| Formula | Symmetry | Case | Method | Remark | Result | experiment |
|---|---|---|---|---|---|---|
| scheelite-type YVO4 | - | at 3 GPa | HLE17 | - | calculated band gap 2.86 eV | YVO4 (I41/amd) at ambient pressure: band gap 3.5 eV (host of activated phosphor) |
| rhombohedral Co3Pt2Fe3 | R-3m | - | PBEsol | - | formation energy 0.04 eV/atom | - |
| ZnCuSn2O6 | R3 | - | revTPSS | - | density of states within about 0.2 eV of the Fermi level 0.448 states/eV per atom; spin polarisation near the Fermi level -99.90 %; largest spin moment on one atom 0.637 μB | - |
| tetragonal CuScTe2 | I-42d | - | r²SCAN | - | formation energy -0.76 eV/atom | - |
| trigonal Hf3ScP4 | P3m1 | - | BEEF-vdW | - | density of states within about 0.2 eV of the Fermi level 0.330 states/eV per atom | - |
| tetragonal Cs2Cd2PBi | P4mm | - | PET-OMAD-S (machine-learned potential) | without LO-TO splitting | highest zone-center phonon 204 cm-1 | - |
| SrPd2Si2 | P4/nmm | +2.25% shear strain between [001] and [110] | r²SCAN | - | density of states within about 0.2 eV of the Fermi level 0.428 states/eV per atom; energy relative to the unstrained cell 1.675 meV/atom; shear stress 1.294 GPa | - |
| tetragonal U2Ir2Ga | P4/mbm | - | rMS-RPBEl | - | magnetic moment 0.10 μB/atom | - |
| orthorhombic MgYPd | Pnma | - | PBEsol | - | formation energy -0.67 eV/atom | - |
| monoclinic InCuSSe | C2/m | - | PET-OMAD-S (machine-learned potential) | without LO-TO splitting | highest zone-center phonon 312 cm-1 | - |
| tetragonal MgZrPd2 | I-4m2 | - | MACE-MPA-0 (machine-learned potential) | - | bulk modulus 90 GPa | - |
| tetragonal Ti2PdSb3 | P-4m2 | - | r²SCAN-L | - | calculated band gap 0.00 eV | - |